Task: estimate the HSE06 hybrid DFT result for a complex of substitutional F on the O site and substitutional N on the O site (FO–NO) in IGZO in P2/m, no. 10 (Ga and Zn ordered in rows, charge +1, spin 1/2, on the O site with 2 Ga and 2 Zn at a mean 2.03 Å and the O site with 3 In and 1 Zn at a mean 2.12 Å, about Cs symmetry, nucleus: N with 2 Ga at 1.92 Å and 1 Zn at 1.95 Å, part of the defect and with the most spin).
Answer: isotropic hyperfine parameter A_iso of ¹⁴N 31.6 MHz, nitrogen-14 anisotropic hyperfine parameter (A∥ − a)/2 39.7 MHz, ¹⁴N nuclear quadrupole coupling constant 4.53 MHz, asymmetry of the EFG tensor 0.19, Voronoi spin population of the atom 0.858 electrons and atomic s spin population ρs (PAW sphere) 0.022 electrons

Q: What does B2GP-PLYP-D3(BJ)//ωB97X-D3(BJ) give for gaseous [CuF]2 (name: copper monofluoride dimer) (remark: not checked against measurements)?
A: The first adiabatic ionization energy is 8.94 eV, the vertical electron affinity is 1.93 eV, the EA_ad is 2.09 eV and the anion vertical detachment energy is 2.31 eV.

Task: estimate the RPBE ΔSCF on r²SCAN+rVV10 geometries result for an N atom (bonded to 3 F, and to Ni of the surface) of intact adsorbed NF3 on bare NiSi(010), in the setting Pnma, whose b is the shortest axis (coverage 0.89 per nm²) (remark: not checked against measurements; the thin slab distorts; the surface is metastable, as it has a lower form; at best metastable, as a reacted form is lower).
Answer: XPS chemical shift of N 1s vs. N bonded to 3 F in NF3(g) (adsorbate-free surface work function added) -4.33 eV

Task: estimate the ωB97M-V without VV10//ωB97X-D3(BJ) result for gaseous BMe2(NSi2H6) (name: (disilylamino)dimethylborane).
Answer: total dipole moment 0.43 D

Q: What does B2GP-PLYP-D3(BJ)//ωB97X-D3(BJ) give for the gas-phase dissociative ionization e⁻ + RhCp(SMe2) → RhCp⁺ + Me2S + 2 e⁻ (remark: not checked against measurements; a ground state's spin is unsure)?
A: The minimum energy thermochemically required for the reaction at 0 K is 7.87 eV.

Q: What does optB88-vdW//rev-vdW-DF2 give for the TaN(10-11) surface reaction CH3NH2* → CH3NH* + H* (ε phase, N-terminated slab) (remark: not checked against measurements)?
A: The ΔE of reaction with adsorbates at infinite separation is -1.16 eV.

Task: estimate the r²SCAN+rVV10 result for the etch step *NiF + *F → NiF2(g) (the Ni is an adatom, and takes F from the terrace) on NiAl(110) with 1.1 F per nm² on the terrace (surface area of 0.92 nm² per cell) (remark: not checked against measurements; the open-shell product is less sure; the saddle may be that of another motion).
Answer: largest cumulative energy rise from any state to a later one on the reaction and desorption pathway 3.41 eV

Q: What does PBEsol ΔSCF on r²SCAN+rVV10 geometries give for a surface O atom (bonded to H and 2 Ir; donating an H bond to I; 0.5 Å above the adsorbate-free surface's top heavy atom) beside reacted HI (split into I (on Ir) and H (on O)) on Ir(111), with a quarter layer of O in fcc hollows (2×2) (coverage 0.98 per nm²) (remark: its lab check passed, but had no case like this; other products may be lower)?
A: The Fermi-referenced O 1s XPS binding energy calibrated to a single measured peak is 530.81 eV.

Task: estimate the r²SCAN on HSE06 geometries result for an interstitial Fe atom (Fe_i) in beta-silicon nitride (q = 0, S = 1, approximate S6 symmetry).
Answer: sum of Fe atomic spin populations 2.19 electrons, sum of N atomic spin populations -0.06 electrons and sum of Si atomic spin populations -0.13 electrons

Q: What does PBEsol on r²SCAN+rVV10 geometries give for the short-circuited Mo(110)/Pca2_1-Hf0.5Zr0.5O2(001)/Mo(110) heterostructure (8 cation planes thick, ordered alloy, bcc Mo strained to fit the film, abrupt single-domain model, polarization counted from cubic fluorite, with 1 O removed for each outermost cation at its top interface, at the bottom electrode) (remark: the same calculation in r2SCAN+rVV10 missed its lab check; includes any change in the interface's bonding)?
A: The Φn(P away from electrode) − Φn(P toward electrode) is -0.08 eV.

Q: What does RPBE//rev-vdW-DF2 give for tmeda adsorbed on Ni(111) (tmeda: tetramethylethylenediamine) (remark: the same calculation in rev-vdW-DF2 missed its lab check)?
A: The energy of adsorption (negative = exothermic) is 0.47 eV and the formation energy E_f with respect to gaseous CH4, NH3 and H2 is 7.63 eV.

Q: What does a collision-limit estimate on ωB97M-V//PBE0-D3(BJ) give for the gas-phase reaction V(OMe)4 → V(OMe)3 + OMe (remark: not checked against measurements; unsure, as CCSD(T) disagrees)?
A: The log10 k∞ (s⁻¹), upper bound, 200 °C is -16.3, the log10 k∞ (s⁻¹), upper bound, 300 °C is -10.0 and the log10 k∞ (s⁻¹), upper bound, 400 °C is -5.6.

Q: What does rev-vdW-DF2 give for the reaction Ru(dmbd)(CO)3* → Ru(CO)3* + dmbd* on Ru(0001) (dmbd: 2,3-dimethylbutadiene) (remark: this method missed its lab check; a ligand is bound by another atom than usual; the path may rise further; only an estimate, as no saddle converged)?
A: The Ea from the adsorbed reactant is 1.27 eV.

Task: estimate the TASK on r²SCAN geometries result for the coherent twin boundary with (111) as the twin plane in aluminum antimonide in F-43m, no. 216 (rotation twin, 3% compression along the plane normal, enthalpy at that constant normal stress, repeat distance 34 Å) (remark: not checked against measurements; a shift away from the gap comes only from the repetition).
Answer: theoretical BGN -0.018 eV, valence band edge shift with respect to the perfect crystal -0.003 eV and E_CBM − E_CBM(perfect crystal) 0.015 eV

Q: What does ωB97X-D3(BJ) give for gaseous Si(NEt2)(OMe)2 (name: (diethylamido)dimethoxosilicon)?
A: The Si Hirshfeld charge is 0.36 e, the q_Hirshfeld(NEt2) is -0.06 e, the Hirshfeld charge summed over the atoms of a single methoxo ligand is -0.14 e, the Hirshfeld spin on Si is 0.69, the Hirshfeld spin on the diethylamide ligand is 0.15 and the ρ_spin(Hirshfeld) per OMe ligand is 0.1.

Q: What does r²SCAN+rVV10 give for single Li adatom on freestanding single-layer h-BN with an N-centred tetravacancy (central N and its three neighbours removed) (remark: not checked against measurements; the atom falls into the opening, which then holds it; leaving the opening costs more)?
A: The Eb for penetration through the sheet, from the landing site is 0.00 eV.

Q: What does scalar-relativistic ωB97M-V give for the S + V system (two neutral atoms in free space) (most stable electronic state found, E = 0 for the dissociated atoms) (remark: not checked against measurements)?
A: The E_int at R = 1.8 Å is -3.234 eV.

Task: estimate the HISS result for oxygen vacancy with incorporated hydrogen near the interface between amorphous SiO2 and the amorphous InGaZnO4 beneath it (a-SiO2 side of interface 1, d = 5.6 Å) (remark: one site in one model; the passivant doesn't stay bonded at the defect; an unsure charge correction; its depth differs with its charge; not checked against measurements).
Answer: ΔE of the passivation reaction with H2 molecules as reference, EF = midgap of a-InGaZnO4 (ΔE < 0 exothermic) -1.91 eV

Task: estimate the r²SCAN+rVV10//PBE0-D3(BJ) result for the gas-phase reaction CH3CH(CH3)CHC(CH3)CH3 → CH3C(CH3)CHC(CH3)CH3 + H (remark: not checked against measurements).
Answer: 298 K enthalpy of reaction 323.0 kJ/mol

Q: What does r²SCAN+rVV10 give for Si(110):H with one H on every top-layer Si atom, after uptake of 3.2 HF per nm² (surface area of 1.25 nm² per cell) (remark: a rebuilt layer, which a real surface needn't reach; this method missed its lab check on level shifts)?
A: The change in vacuum level on surface modification, aligned to the potential in the slab interior is 0.39 eV.

Q: What does PBEsol + Landauer transport give for the Mo2N (fcc metal with ordered N in half of its octahedral holes)(001) / bcc W(110) junction (bottom-to-top order, 3:8 surface-cell match, maximum strain 2.7%, 8° twist between close-packed rows of successive crystals) (remark: the same calculation in r2SCAN missed its lab check on sharp joins of pure metals; an idealized interface; may not be converged)?
A: The area-specific resistance is 2.28 fΩ m², the average reflection probability for electrons incident from the lower Mo2N is 64.6 %, the ⟨R⟩ for electrons impinging from the top W lead is 68.2 % and the Landauer–Büttiker conductance per unit area is 0.2907 ×10¹⁵ S/m².

Task: estimate the transition-state theory on optB88-vdW//r²SCAN+rVV10 result for the reaction O-H* + SiMe3(NMe2) → O-SiMe3* + HNMe2 (SiMe3(NMe2) = (dimethylamino)trimethylsilane) on Cu2O(100) with 5.6 bridging OH/nm² (model of native copper oxide) (in-plane cell area 1.43 nm², pressure of the gas 10 Pa) (remark: r2SCAN+rVV10 missed its lab check on sticking probabilities).
Answer: activation energy of the reaction from the adsorbed state, from the local Arrhenius slope at 250 °C 0.81 eV, log10 of the forward rate constant from the adsorbed state (s⁻¹) at 250 °C 4.2, log10 of the rate constant of the reverse reaction in s⁻¹ at 250 °C -2.6 and base-10 logarithm of the reactive sticking coefficient, 250 °C -4.4

Q: What does TASK on r²SCAN geometries give for GaN (P63mc) with Si on 6.25% of the Ga sites (2.7×10²¹ cm⁻³) (periodic array of neutral dopants, at the undoped r2SCAN lattice, no spin-orbit coupling) (remark: not checked against measurements)?
A: The theoretical bandgap of the undoped material is 2.987 eV.

Task: estimate the r²SCAN-D4//ωB97X-D3(BJ) result for the gas-phase dissociative electron attachment e⁻ + HfCl(NMe2)2 → Hf(NMe2)2⁻ + Cl (remark: not checked against measurements).
Answer: minimum energy thermochemically required for the reaction at 0 K 5.36 eV